Relaxed structures from a DFT study of these cases:
- C on O's site with added H near the interface of amorphous SiO2 on amorphous InGaZnO4
- C on O's site near the interface of amorphous SiO2 on amorphous InGaZnO4

They can include metastable forms and reference structures, such as a clean host or a free molecule. Learned potentials proposed many of the starting structures, and made any amorphous part.

A periodic cell (CGa20In20O149Si35Zn20, charge +1, net moment 1 μB), relaxed in r2SCAN:
245
Lattice="11 0 0 0 11 0 0 0 26.3236" pbc="T T T"
O 4.562 3.008 0.119
Si 9.241 9.852 0.093
C 4.339 7.479 0.231
O 7.552 9.611 0.201
O 6.957 1.708 0.329
In 4.744 5.235 0.321
O 9.613 0.348 0.366
O 1.373 7.702 0.522
Zn 9 2.062 0.606
Zn 0.297 5.931 0.637
Ga 6.389 0.02 0.729
O 2.238 2.861 1.012
O 9.289 6.003 0.993
O 2.675 10.735 1.009
O 9.93 8.916 1.245
O 4.883 8.012 1.306
Ga 0.73 8.692 2.092
O 8.949 3.189 2.164
In 8.752 7.434 2.217
In 1.992 1.169 2.296
O 0.764 4.919 2.278
O 4.262 5.271 2.453
O 5.973 10.78 2.465
Zn 2.585 4.164 2.572
Zn 4.439 9.404 2.672
Ga 10.526 3.657 2.911
O 2.408 8.405 2.992
O 5.931 2.829 3.095
O 0.674 10.347 3.107
O 10.688 7.485 3.247
O 0.391 2.092 3.317
Zn 7.776 2.446 3.464
O 3.487 10.9 3.542
O 3.078 2.573 3.625
Ga 5.515 4.533 3.658
Zn 3.575 6.953 3.653
O 7.982 8.52 3.747
O 6.978 5.662 3.897
Zn 7.285 10.3 3.865
In 5.004 1.234 4.055
O 8.502 0.788 4.225
Zn 0.559 5.95 4.162
Ga 2.118 9.875 4.232
O 4.972 8.184 4.279
In 10.587 0.657 4.639
O 10.181 4.499 4.577
O 2.411 5.725 4.575
Zn 6.649 7.362 4.945
In 9.759 8.265 4.994
Ga 2.531 2.191 5.338
O 6.095 10.879 5.304
O 4.773 4.6 5.381
O 1.664 0.581 5.462
O 7.204 3.08 5.527
In 8.229 4.911 5.49
O 2.553 9.025 5.774
O 10.597 9.879 5.806
O 8.505 6.926 5.941
O 4.26 1.913 5.992
Zn 4.911 9.306 5.966
O 0.164 6.963 6.062
Ga 3.124 5.01 6.168
O 10.052 1.844 6.325
In 7.882 1.223 6.375
O 1.824 3.569 6.379
Zn 10.807 3.632 6.358
Ga 5.561 3.483 6.705
Ga 1.743 7.655 6.667
O 6.159 7.937 6.941
O 9.42 4.745 7.315
O 2.906 6.414 7.311
In 1.967 10.534 7.323
O 8.148 10.454 7.414
Ga 9.954 6.578 7.527
O 6.125 1.821 7.641
O 6.623 4.891 7.566
O 4.189 10.141 7.598
Ga 4.504 0.95 7.732
Zn 10.01 9.877 7.707
O 4.005 3.977 7.885
Ga 7.484 8.805 7.892
O 2.732 1.312 8.211
O 9.211 8.122 8.254
O 1.494 8.648 8.255
Zn 10.333 1.687 8.386
Ga 2.372 3.099 8.416
Zn 5.663 6.567 8.352
O 0.294 0.029 8.515
O 8.467 2.212 8.467
Ga 7.927 4.013 8.621
O 0.53 3.252 8.781
O 0.351 6.144 8.753
Ga 6.794 1.476 9.43
In 2.264 6.936 9.408
O 4.317 7.601 9.427
O 6.829 9.086 9.604
O 5.007 0.695 9.703
Ga 10.742 4.677 9.669
Zn 4.81 4.095 9.843
In 4.738 9.579 9.771
O 6.598 3.315 9.919
O 8.912 4.938 9.909
Zn 0.876 9.658 10.043
O 3.106 3.054 10.219
O 6.255 6.098 10.387
O 3.439 5.557 10.571
O 2.806 10.121 10.719
O 7.645 0.703 10.856
In 3.081 1.136 10.933
In 8.319 9.648 10.943
O 10.266 10.349 10.875
O 1.359 8.002 11.078
Ga 7.897 5.854 11.215
O 0.504 5 11.319
Ga 4.753 6.717 11.295
O 9.735 2.548 11.406
Zn 2.317 4.251 11.515
O 8.934 7.309 11.664
Ga 10.531 0.925 11.836
In 7.715 2.646 11.841
O 1.233 1.63 11.941
O 4.755 8.51 11.963
O 5.668 2.526 12.309
In 0.117 6.93 12.356
Zn 10.539 3.869 12.608
O 7.59 4.648 12.573
In 2.671 8.949 12.696
O 7.582 9.493 12.879
O 3.559 1.11 13.008
O 4.548 5.72 13.031
O 9.891 0.09 13.425
O 2.431 4.17 13.439
O 2.173 6.881 13.353
Si 5.066 1.53 13.479
Ga 5.743 9.196 13.47
O 5.901 0.138 13.577
Zn 8.503 7.895 13.556
O 10.263 5.527 13.672
O 10.398 8.426 13.697
O 1.352 10.208 13.71
Si 3.093 5.631 13.848
Zn 7.874 0.206 13.87
In 5.917 4.205 13.865
In 1.87 2.022 13.98
O 8.186 2.133 14.024
O 10.831 2.713 14.119
Si 10.827 9.926 14.132
O 6.567 7.697 14.308
O 4.048 9.22 14.424
O 5.056 2.507 14.738
Si 9.448 2.597 14.967
Si 9.75 5.499 15.205
O 3.401 5.666 15.432
O 8.616 6.682 15.353
O 9.083 4.072 15.539
O 6.351 5.261 15.504
Si 6.955 6.711 15.548
O 10.418 10.087 15.713
O 2 1.992 15.972
Si 4.027 9.686 15.995
O 9.728 1.619 16.219
O 10.975 5.769 16.207
O 5.37 10.573 16.165
O 7.905 10.835 16.255
O 2.731 10.519 16.441
Si 9.506 0.071 16.607
O 4.385 3.72 16.946
Si 3.569 5.086 16.936
O 6.604 7.401 16.958
O 4.177 8.438 16.99
Si 6.517 0.189 17.09
Si 2.423 0.976 17.121
O 6.283 1.771 17.316
O 2.083 4.848 17.552
Si 0.61 5.503 17.657
Si 5.207 7.478 17.776
Si 4.935 2.525 17.851
O 4.401 6.093 17.898
O 3.754 1.423 17.96
O 1.255 0.813 18.238
O 9.811 10.842 18.166
O 0.747 6.961 18.35
O 6.585 10.466 18.527
O 10.635 4.559 18.551
Si 10.894 0.657 19.074
O 5.7 8.055 19.211
O 5.334 3.164 19.294
O 10.196 2.08 19.415
O 2.769 8.25 19.549
Si 1.443 7.337 19.742
Si 6.011 9.565 19.723
Si 10.461 3.605 19.839
O 4.567 10.084 20.28
O 0.164 10.855 20.447
O 1.891 5.979 20.494
Si 4.853 3.886 20.636
O 0.419 8.212 20.64
O 5.082 5.496 20.701
O 0.782 3.611 20.753
O 9.278 4.163 20.83
Si 3.487 9.005 20.802
O 3.274 3.682 20.851
O 7.043 9.596 20.956
Si 1.977 4.548 21.22
Si 0.718 9.646 21.352
O 2.317 9.767 21.619
O 4.196 7.857 21.716
O 5.634 3.257 21.889
Si 5.062 6.521 21.944
O 6.61 6.85 22.25
O 6.338 0.75 22.291
Si 9.089 3.909 22.414
Si 6.971 10.27 22.435
O 8.064 2.706 22.669
Si 6.518 2.264 22.769
O 1.971 4.881 22.819
O 10.99 9.633 22.786
O 9.009 7.847 22.86
O 8.497 10.437 22.975
O 10.48 3.599 23.152
O 8.483 5.246 23.212
Si 7.867 6.78 23.22
O 4.428 5.791 23.283
Si 9.553 9.294 23.395
O 6.133 9.363 23.447
Si 2.958 5.485 23.922
O 6.033 2.416 24.302
O 2.441 6.865 24.597
Si 10.871 3.694 24.73
O 7.441 6.911 24.809
O 1.191 2.845 25.022
O 9.683 9.218 25
O 2.754 9.451 25.147
O 3.13 1.272 25.224
O 3.137 4.402 25.154
O 10.899 5.263 25.206
In 6.042 8.546 25.251
O 9.467 3.238 25.49
In 8.555 5.166 25.614
Si 2.705 2.798 25.766
Si 6.06 2.812 25.848
Si 2.616 7.954 25.784
Si 3.357 10.806 25.885
O 4.99 10.467 25.971
O 6.67 4.328 26.1

A periodic cell (CGa20In20O149Si35Zn20), relaxed in r2SCAN:
245
Lattice="11 0 0 0 11 0 0 0 26.3236" pbc="T T T"
O 6.955 4.569 0.002
Si 9.282 10.128 0.086
O 7.605 9.964 0.198
O 9.735 0.6 0.393
O 6.789 1.944 0.393
O 1.205 7.599 0.399
Zn 8.847 2.219 0.544
Zn 0.406 5.742 0.542
O 3.8 7.191 0.471
O 4.736 3.782 0.644
Ga 6.284 0.226 0.733
O 2.167 2.514 0.695
O 2.15 10.483 0.767
O 9.461 5.998 0.903
C 5.04 7.801 0.894
O 9.989 9.121 1.174
In 5.741 5.743 1.344
Zn 3.042 3.832 1.909
Ga 0.811 8.729 1.925
In 8.909 7.538 1.984
In 1.919 0.971 2.195
O 9.018 3.239 2.168
O 0.989 4.756 2.162
Zn 4.742 9.136 2.447
O 6.082 10.791 2.473
Ga 10.666 3.592 2.848
O 4.171 5.239 2.784
O 2.39 8.243 2.894
O 10.746 7.457 3.128
O 0.721 10.266 3.116
O 5.935 2.676 3.21
O 3.564 10.665 3.247
O 0.44 2.009 3.299
O 3.126 2.393 3.411
Zn 7.807 2.414 3.372
O 8.021 8.503 3.522
O 6.867 5.476 3.606
Zn 3.562 6.9 3.693
Ga 5.416 4.303 3.84
Zn 7.412 10.287 3.819
Zn 0.752 5.915 3.868
In 4.978 1.005 4.01
Ga 2.24 9.71 4.102
O 8.539 0.823 4.212
O 5.009 8.139 4.278
O 10.32 4.516 4.479
In 10.633 0.594 4.625
Zn 6.678 7.285 4.612
In 9.767 8.128 4.893
O 2.314 6.103 4.979
Ga 2.53 2.148 5.163
In 8.346 4.885 5.282
O 6.202 10.789 5.303
O 1.715 0.504 5.376
O 4.734 4.561 5.512
O 7.229 3.162 5.587
O 8.29 6.884 5.632
O 2.541 8.96 5.724
O 10.373 9.841 5.729
O 4.223 1.798 5.891
Zn 5.036 9.223 5.987
O 0.056 6.98 6.146
In 7.888 1.205 6.33
O 10.07 1.849 6.281
O 1.827 3.504 6.251
Zn 10.828 3.643 6.302
Ga 3.097 4.939 6.311
Ga 1.805 7.466 6.508
Ga 5.622 3.507 6.791
O 6.151 7.945 7.065
O 9.395 4.785 7.244
In 1.989 10.44 7.245
O 2.919 6.34 7.468
Ga 4.485 0.93 7.649
O 6.112 1.81 7.598
Ga 10.037 6.539 7.646
Zn 9.995 9.811 7.643
O 4.216 10.108 7.561
O 8.124 10.539 7.589
O 6.55 4.898 7.715
O 3.96 3.86 7.91
Ga 7.462 8.847 7.934
O 2.726 1.221 8.215
O 9.163 8.071 8.177
O 1.505 8.576 8.194
Zn 10.332 1.63 8.302
O 8.477 2.228 8.441
Zn 5.686 6.599 8.429
O 0.294 10.968 8.428
Ga 2.368 2.986 8.471
Ga 7.956 4.029 8.595
O 0.532 3.205 8.755
O 0.358 6.082 8.868
Ga 6.829 1.451 9.386
In 2.279 6.946 9.424
O 4.327 7.615 9.525
O 5.037 0.69 9.677
Ga 10.772 4.58 9.746
O 6.845 9.068 9.675
In 4.754 9.594 9.743
Zn 4.825 4.08 9.847
O 6.614 3.281 9.926
O 8.939 4.913 9.917
Zn 0.912 9.638 9.973
O 3.111 3.018 10.259
O 6.284 6.114 10.448
O 3.492 5.534 10.599
O 2.832 10.109 10.742
O 7.672 0.719 10.857
In 8.355 9.675 10.944
O 10.314 10.354 10.851
In 3.145 1.11 10.979
O 1.377 8.005 11.098
Ga 7.932 5.856 11.227
Ga 4.773 6.73 11.338
O 9.771 2.553 11.415
O 0.547 4.953 11.374
Zn 2.381 4.253 11.564
O 8.976 7.304 11.675
Ga 10.576 0.922 11.821
In 7.726 2.668 11.802
O 1.274 1.612 11.972
O 4.761 8.509 12.051
O 5.701 2.539 12.361
In 0.14 6.919 12.36
O 7.628 4.648 12.59
Zn 10.548 3.855 12.652
In 2.694 8.946 12.729
O 7.595 9.499 12.872
O 3.603 1.123 13.062
O 4.582 5.734 13.091
O 9.925 0.085 13.407
O 2.196 6.879 13.394
Si 5.106 1.554 13.541
O 2.474 4.181 13.493
Ga 5.759 9.214 13.525
O 5.936 0.155 13.634
Zn 8.519 7.905 13.56
O 10.236 5.528 13.661
O 10.414 8.419 13.704
Zn 7.911 0.232 13.785
O 1.375 10.191 13.761
In 5.971 4.23 13.906
Si 3.129 5.643 13.908
In 1.901 2.039 13.996
O 8.22 2.138 14.031
Si 10.838 9.918 14.144
O 10.862 2.709 14.162
O 6.627 7.755 14.393
O 4.079 9.24 14.511
O 5.104 2.542 14.795
Si 9.469 2.589 14.993
Si 9.768 5.498 15.206
O 8.655 6.687 15.411
O 6.375 5.306 15.55
O 3.44 5.696 15.496
O 9.108 4.07 15.562
Si 7 6.748 15.622
O 10.377 10.074 15.711
O 2.106 2.054 15.978
O 0.05 5.765 16.135
Si 4.062 9.737 16.07
O 9.736 1.6 16.238
O 5.374 10.669 16.231
O 7.9 10.831 16.411
O 2.747 10.553 16.507
Si 9.508 0.056 16.651
Si 3.605 5.168 17.023
O 6.667 7.433 17.044
Si 2.472 1.038 17.143
O 4.399 3.785 17.078
O 4.257 8.524 17.106
Si 6.512 0.247 17.194
O 6.317 1.841 17.395
O 2.105 5.008 17.635
Si 0.6 5.59 17.631
Si 4.964 2.571 17.948
Si 5.282 7.547 17.88
O 3.791 1.456 18.013
O 4.465 6.165 17.977
O 1.268 0.955 18.222
O 9.901 10.824 18.193
O 0.603 7.078 18.282
O 10.604 4.631 18.48
O 6.482 10.56 18.654
Si 10.912 0.772 19.05
O 10.095 2.152 19.279
O 5.768 8.12 19.327
O 5.35 3.135 19.43
O 2.644 8.187 19.598
Si 10.352 3.665 19.748
Si 1.195 7.467 19.719
Si 5.919 9.66 19.86
O 4.408 10.029 20.334
O 3.113 4.069 20.423
O 0.254 0.117 20.481
O 0.209 8.489 20.493
O 1.375 6.122 20.585
O 0.649 3.622 20.701
Si 4.692 3.909 20.67
O 9.104 4.216 20.653
O 5.25 5.423 20.876
Si 3.375 8.909 20.86
Si 1.789 4.662 21.107
O 6.841 9.887 21.157
Si 0.647 9.813 21.333
O 2.227 9.696 21.683
O 4.065 7.736 21.758
O 4.928 3.089 22.044
Si 5.024 6.475 22.082
Si 8.819 4.076 22.236
O 6.5 7.022 22.406
O 7.509 3.194 22.511
O 1.965 4.805 22.704
Si 6.854 10.489 22.677
O 6.147 0.937 22.787
O 8.916 8.152 22.784
O 10.907 9.864 22.75
O 10.149 3.498 22.945
Si 6.109 2.526 22.986
O 8.581 5.522 23.009
O 8.43 10.736 23.023
Si 7.878 7.004 23.2
O 4.401 5.661 23.369
Si 9.476 9.566 23.386
O 6.198 9.459 23.701
Si 2.951 5.139 23.931
O 5.79 2.938 24.524
Si 10.565 3.493 24.513
O 0.733 2.429 24.771
O 2.983 3.766 24.812
O 2.393 6.415 24.778
O 7.636 7.045 24.815
O 2.88 0.963 24.997
O 9.668 9.472 24.978
O 10.891 4.991 25.102
O 2.952 9.085 25.133
O 9.137 3.206 25.256
Si 2.234 2.418 25.393
In 8.684 5.308 25.474
In 6.135 8.6 25.501
Si 2.567 7.648 25.816
Si 3.177 10.581 25.843
Si 5.986 3.258 26.102
O 4.775 10.646 26.192

A periodic cell (CGa20In20O149Si35Zn20), relaxed in r2SCAN:
245
Lattice="11 0 0 0 11 0 0 0 26.3236" pbc="T T T"
Si 9.361 10.123 0.158
O 4.031 7.226 0.292
O 7.736 10.248 0.294
O 4.454 10.383 0.29
O 6.604 1.848 0.419
Zn 0.437 5.66 0.431
O 1.338 7.419 0.497
O 9.987 0.569 0.598
Zn 8.656 2.023 0.602
O 1.877 2.358 0.581
O 4.505 3.658 0.593
Ga 6.149 0.098 0.72
O 1.81 10.256 0.697
In 5.331 5.781 0.994
O 9.609 5.803 1.045
O 9.994 8.996 1.151
In 0.859 0.828 1.648
Zn 2.736 3.722 1.777
Ga 0.847 8.638 1.893
In 8.759 7.452 1.975
O 8.879 3.176 2.145
O 0.955 4.67 2.128
Zn 4.183 9.594 2.219
C 7.016 6.03 2.511
O 5.932 10.649 2.483
O 4.011 5.386 2.654
Ga 10.512 3.66 2.81
O 2.605 8.533 2.824
O 10.876 7.435 3.104
O 0.534 10.228 3.127
O 3.333 0.104 3.238
O 0.318 2.043 3.232
O 5.805 2.682 3.223
Zn 7.679 2.59 3.512
O 6.925 5.367 3.55
O 3.096 3.022 3.623
Ga 4.689 4.045 3.713
Zn 3.641 7.042 3.693
O 8.203 8.686 3.689
Zn 0.818 5.858 3.797
Zn 7.383 10.354 3.787
In 5.001 0.963 4.057
Ga 2.136 10.023 4.094
O 8.467 0.921 4.236
O 5.084 8.154 4.362
O 10.289 4.542 4.477
In 10.551 0.682 4.674
In 9.923 8.215 4.821
O 2.339 6.205 4.939
Zn 6.812 7.683 4.945
Ga 2.513 2.237 5.162
O 1.641 0.637 5.38
O 6.2 10.813 5.356
O 7.264 3.213 5.542
O 4.766 4.672 5.452
In 8.379 4.94 5.484
O 8.415 6.933 5.638
O 2.509 9.108 5.647
O 10.45 9.917 5.791
O 4.208 1.843 5.874
Zn 4.929 9.265 5.989
O 0.105 7.061 6.166
O 10.057 1.942 6.313
O 1.861 3.593 6.338
Zn 10.874 3.712 6.327
Ga 3.133 5.045 6.285
In 7.877 1.249 6.351
Ga 1.851 7.574 6.453
Ga 5.639 3.586 6.73
O 6.222 8.013 7.042
In 1.964 10.526 7.245
O 9.491 4.854 7.324
O 2.972 6.458 7.422
Ga 4.507 0.978 7.638
O 6.119 1.894 7.571
O 6.649 4.955 7.641
O 4.201 10.154 7.563
O 8.139 10.617 7.643
Ga 10.1 6.644 7.665
Zn 10.018 9.878 7.678
O 4.021 3.951 7.893
Ga 7.498 8.921 7.967
O 2.75 1.29 8.191
O 9.193 8.143 8.233
O 1.543 8.649 8.184
Zn 10.345 1.699 8.336
Ga 2.395 3.063 8.417
Zn 5.755 6.643 8.425
O 0.311 0.045 8.469
O 8.483 2.273 8.455
Ga 7.958 4.061 8.652
O 0.559 3.256 8.771
O 0.402 6.156 8.898
Ga 6.851 1.48 9.38
In 2.329 7.005 9.398
O 4.383 7.642 9.5
O 5.066 0.725 9.638
Ga 10.8 4.639 9.735
O 6.855 9.086 9.694
In 4.77 9.628 9.744
Zn 4.835 4.109 9.837
O 6.62 3.316 9.927
O 8.966 4.925 9.954
Zn 0.951 9.658 9.985
O 3.134 3.054 10.227
O 6.317 6.124 10.436
O 3.509 5.571 10.584
O 2.871 10.138 10.732
O 7.687 0.725 10.847
O 10.341 10.347 10.854
In 3.153 1.147 10.957
In 8.384 9.676 10.956
O 1.43 8.02 11.108
Ga 7.952 5.861 11.256
Ga 4.804 6.737 11.332
O 9.792 2.541 11.426
O 0.571 4.958 11.377
Zn 2.407 4.276 11.549
O 9.001 7.306 11.68
Ga 10.606 0.916 11.825
In 7.756 2.658 11.823
O 1.3 1.622 11.969
O 4.79 8.507 12.048
O 5.732 2.505 12.358
In 0.184 6.904 12.359
O 7.626 4.639 12.598
Zn 10.595 3.832 12.657
In 2.735 8.939 12.743
O 7.628 9.488 12.883
O 3.629 1.098 13.04
O 4.605 5.72 13.082
O 9.956 0.067 13.4
O 2.226 6.866 13.406
Si 5.129 1.524 13.537
O 2.5 4.165 13.479
Ga 5.803 9.182 13.535
Zn 8.563 7.887 13.574
O 5.956 0.127 13.667
O 10.253 5.505 13.656
O 10.456 8.399 13.683
Zn 7.936 0.217 13.789
O 1.407 10.185 13.752
In 5.976 4.209 13.914
Si 3.156 5.624 13.911
In 1.939 2.018 14.003
O 8.25 2.11 14.038
Si 10.869 9.899 14.13
O 10.894 2.674 14.167
O 6.683 7.714 14.383
O 4.144 9.179 14.526
O 5.109 2.517 14.787
Si 9.505 2.541 15.007
Si 9.801 5.455 15.209
O 8.695 6.648 15.432
O 3.479 5.646 15.497
O 9.146 4.024 15.569
O 6.41 5.274 15.554
Si 7.04 6.714 15.628
O 10.388 10.017 15.687
O 2.127 2.003 15.987
O 0.096 5.705 16.124
Si 4.124 9.663 16.09
O 9.76 1.525 16.233
O 5.447 10.565 16.311
O 2.811 10.506 16.451
O 7.937 10.755 16.519
Si 9.547 10.98 16.671
Si 3.64 5.109 17.025
O 6.684 7.407 17.039
Si 2.536 0.968 17.124
O 4.43 3.722 17.064
O 4.253 8.443 17.13
Si 6.553 0.169 17.302
O 6.357 1.772 17.452
O 2.138 4.962 17.634
Si 0.622 5.521 17.631
Si 5.307 7.484 17.895
O 3.842 1.394 18.001
Si 4.997 2.525 17.963
O 4.515 6.087 17.984
O 1.372 0.795 18.222
O 10.005 10.675 18.18
O 0.592 7.005 18.289
O 10.629 4.54 18.458
O 6.502 10.514 18.785
Si 0.009 0.632 19.028
O 10.202 2.016 19.134
O 5.794 8.041 19.344
O 5.331 3.124 19.439
Si 10.364 3.507 19.676
Si 1.145 7.386 19.746
O 2.632 8.028 19.662
Si 5.904 9.561 19.946
O 4.367 9.904 20.343
O 3.105 4.144 20.412
O 0.328 0.054 20.494
O 9.014 3.849 20.509
O 0.181 8.448 20.489
O 1.222 6.042 20.624
O 0.628 3.513 20.681
Si 4.67 3.879 20.692
Si 3.368 8.77 20.909
O 5.335 5.335 20.992
Si 1.727 4.597 21.101
O 6.729 9.682 21.32
Si 0.656 9.739 21.359
O 2.222 9.555 21.736
O 4.089 7.625 21.817
O 4.804 2.957 22.018
Si 8.713 3.954 22.09
Si 5.046 6.374 22.204
O 8.65 5.531 22.438
O 7.349 3.216 22.547
O 1.881 4.698 22.699
O 6.461 6.957 22.688
O 6.099 0.834 22.751
O 8.892 8.153 22.809
O 10.901 9.834 22.763
Si 6.825 10.384 22.807
O 9.965 3.342 22.914
Si 5.993 2.417 22.969
O 8.419 10.723 22.985
Si 8.015 6.836 23.121
O 4.33 5.505 23.409
Si 9.459 9.564 23.391
Si 2.875 4.97 23.927
O 6.311 9.494 24.034
O 5.59 2.716 24.514
Si 10.445 3.274 24.454
O 0.63 2.179 24.585
O 2.879 3.55 24.738
O 8.037 6.684 24.731
O 2.327 6.189 24.856
O 2.808 0.763 25.032
O 9.675 9.584 24.994
O 10.829 4.727 25.09
O 2.797 8.931 25.087
Si 2.097 2.228 25.283
O 9.075 2.937 25.299
In 6.587 8.212 25.679
In 8.677 5.019 25.76
Si 2.657 7.461 25.828
Si 2.969 10.36 25.864
Si 5.787 3.138 26.065
O 6.732 4.461 26.155

A periodic cell (CGa20In20O149Si35Zn20, charge -1, net moment 1 μB), relaxed in r2SCAN:
245
Lattice="11 0 0 0 11 0 0 0 26.3236" pbc="T T T"
Si 9.255 10.058 0.123
O 6.677 4.57 0.22
O 7.575 9.969 0.16
O 9.806 0.503 0.425
O 6.946 1.897 0.383
O 1.119 7.673 0.399
Zn 8.951 2.141 0.521
O 3.69 7.324 0.507
O 4.559 2.979 0.586
Zn 0.362 5.758 0.577
Ga 6.297 0.237 0.746
O 1.91 2.631 0.715
O 2.157 10.578 0.746
C 4.867 7.932 0.851
O 9.484 5.92 1.057
O 9.836 9.036 1.26
In 6.157 6.19 1.638
Zn 3.24 3.772 1.781
Ga 0.628 8.652 2.01
In 1.819 1.019 2.137
In 8.642 7.5 2.086
O 9.134 3.106 2.192
O 1.002 4.839 2.229
Zn 4.754 9.182 2.485
O 6.14 10.804 2.515
O 4.402 5.259 2.612
Ga 10.728 3.64 2.885
O 2.23 8.199 2.961
O 0.658 10.298 3.095
O 6.053 2.749 3.214
O 10.593 7.448 3.18
O 3.54 10.64 3.166
O 3.164 2.39 3.285
Zn 7.89 2.337 3.387
O 0.539 2.084 3.479
Zn 3.543 6.858 3.564
In 4.913 1.1 3.793
Ga 5.51 4.362 3.851
O 6.974 5.536 3.883
Zn 0.719 5.983 3.909
O 8.014 8.583 3.887
Ga 2.211 9.744 4.074
Zn 7.238 10.3 4.133
O 5.034 8.029 4.187
O 8.503 0.783 4.384
O 10.316 4.516 4.53
In 10.657 0.574 4.67
O 2.365 6.109 4.931
Zn 6.734 7.308 4.934
Ga 2.497 2.205 5.026
In 9.806 8.218 4.971
O 1.85 0.495 5.307
In 8.388 4.876 5.393
O 5.728 10.804 5.371
O 4.795 4.669 5.503
O 4.309 2.037 5.694
O 7.239 3.148 5.697
O 2.658 8.969 5.695
O 10.751 9.81 5.809
O 8.516 6.865 5.946
Zn 4.784 9.013 5.916
O 0.139 6.981 6.123
O 1.878 3.53 6.167
O 10.201 1.841 6.331
Zn 10.91 3.659 6.314
Ga 3.129 4.961 6.264
In 8.049 1.344 6.497
Ga 1.859 7.493 6.485
Ga 5.591 3.479 6.772
O 6.165 7.843 6.928
Ga 4.669 0.702 6.979
O 8.213 10.361 7.135
In 1.992 10.459 7.225
O 9.464 4.714 7.323
O 2.972 6.36 7.436
Ga 9.981 6.57 7.548
O 4.276 10.004 7.588
O 6.084 1.678 7.668
O 6.574 4.854 7.741
Zn 10.065 9.816 7.66
Ga 7.493 8.795 7.787
O 2.976 1.181 7.926
O 3.997 3.889 7.887
O 1.568 8.593 8.181
O 9.2 8.114 8.277
Zn 10.422 1.67 8.383
Ga 2.503 2.852 8.417
Zn 5.701 6.555 8.405
O 8.533 2.187 8.455
O 0.35 10.993 8.483
Ga 7.969 3.964 8.618
O 0.665 3.199 8.721
O 0.343 6.124 8.808
In 2.296 6.906 9.388
Ga 6.585 1.388 9.509
O 4.363 7.574 9.513
O 6.847 9.166 9.484
Ga 10.823 4.595 9.644
In 4.712 9.579 9.693
Zn 4.819 4.056 9.806
O 6.595 3.237 9.935
O 8.976 4.794 9.957
Zn 0.952 9.59 9.98
O 5.02 0.573 10.091
O 3.147 2.915 10.228
O 6.346 6.126 10.44
O 3.529 5.48 10.573
O 7.728 0.7 10.793
In 8.361 9.636 10.812
O 2.789 10.057 10.784
O 10.339 10.275 10.861
In 3.209 1.047 11.1
O 1.405 7.919 11.079
Ga 7.98 5.804 11.215
O 0.58 4.901 11.312
Ga 4.808 6.688 11.316
O 9.833 2.452 11.415
Zn 2.399 4.18 11.504
O 9.027 7.246 11.645
Ga 10.637 0.834 11.836
In 7.791 2.629 11.773
O 1.325 1.55 12.032
O 4.773 8.447 12.056
In 0.16 6.852 12.334
O 5.772 2.486 12.402
Zn 10.615 3.784 12.602
O 7.668 4.6 12.578
In 2.713 8.874 12.72
O 7.594 9.453 12.739
O 4.624 5.684 13.073
O 3.657 1.1 13.177
O 9.97 0.012 13.421
O 2.227 6.818 13.388
O 2.516 4.127 13.45
Zn 8.539 7.898 13.49
Ga 5.786 9.183 13.496
Si 5.181 1.519 13.598
O 10.277 5.452 13.635
O 6.001 0.109 13.669
Zn 7.967 0.178 13.665
O 10.43 8.344 13.706
O 1.403 10.089 13.793
In 6.032 4.198 13.902
Si 3.17 5.586 13.884
In 1.946 2.038 14.047
O 8.277 2.078 13.995
O 10.907 2.679 14.159
Si 10.864 9.835 14.164
O 6.715 7.78 14.4
O 4.124 9.215 14.512
O 5.207 2.518 14.843
Si 9.507 2.535 14.973
Si 9.805 5.438 15.18
O 8.706 6.631 15.406
O 9.129 4.014 15.54
O 6.388 5.322 15.527
O 3.474 5.619 15.475
Si 7.061 6.741 15.617
O 10.378 9.997 15.724
O 2.121 2.042 16.035
O 0.094 5.693 16.109
Si 4.104 9.728 16.064
O 9.778 1.541 16.215
O 5.391 10.689 16.243
O 2.781 10.534 16.506
O 7.919 10.802 16.455
Si 9.527 0.007 16.654
Si 3.649 5.142 17.017
O 6.725 7.42 17.044
O 4.434 3.758 17.114
O 4.314 8.518 17.103
Si 6.534 0.236 17.219
Si 2.506 1.004 17.177
O 6.352 1.829 17.451
O 2.15 5.008 17.638
Si 0.631 5.554 17.614
Si 5.335 7.534 17.873
O 3.823 1.426 18.045
Si 4.99 2.548 17.998
O 4.513 6.153 17.95
O 9.938 10.784 18.193
O 1.316 0.882 18.269
O 0.594 7.047 18.256
O 10.65 4.585 18.462
O 6.482 10.536 18.672
Si 10.936 0.728 19.064
O 10.138 2.119 19.26
O 5.798 8.097 19.332
O 5.347 3.109 19.486
O 2.621 8.181 19.568
Si 10.38 3.632 19.739
Si 1.179 7.446 19.696
Si 5.923 9.636 19.877
O 4.403 9.995 20.329
O 0.224 0.083 20.511
O 3.121 4.065 20.486
O 0.188 8.458 20.475
O 9.115 4.177 20.608
O 1.372 6.103 20.559
O 0.661 3.603 20.714
Si 4.699 3.889 20.733
Si 3.353 8.885 20.841
O 5.273 5.398 20.919
Si 1.781 4.66 21.135
O 6.84 9.886 21.172
Si 0.62 9.767 21.345
O 4.032 7.704 21.725
O 2.206 9.663 21.671
O 4.927 3.074 22.108
Si 5.007 6.471 22.104
Si 8.798 4.058 22.193
O 7.522 3.117 22.425
O 6.456 7.054 22.453
O 1.921 4.849 22.73
Si 6.849 10.47 22.702
O 6.147 0.918 22.826
O 8.882 8.101 22.844
O 10.886 9.788 22.765
O 10.12 3.527 22.944
O 8.503 5.492 22.906
Si 6.141 2.511 23.018
O 8.424 10.685 23.073
Si 7.847 6.935 23.229
O 4.355 5.685 23.387
Si 9.462 9.504 23.433
O 6.155 9.443 23.695
Si 2.892 5.228 23.962
O 5.93 2.976 24.549
Si 10.531 3.591 24.511
O 0.713 2.522 24.72
O 2.353 6.55 24.748
O 7.586 6.936 24.844
O 2.924 3.907 24.909
O 2.877 1.089 25.027
O 9.674 9.402 25.022
O 10.831 5.075 25.108
O 2.9 9.192 25.123
O 9.112 3.253 25.288
Si 2.18 2.521 25.434
In 6.117 8.592 25.493
In 8.537 5.251 25.728
Si 2.464 7.771 25.805
Si 3.183 10.687 25.839
Si 5.945 3.13 26.181
O 4.788 10.695 26.176
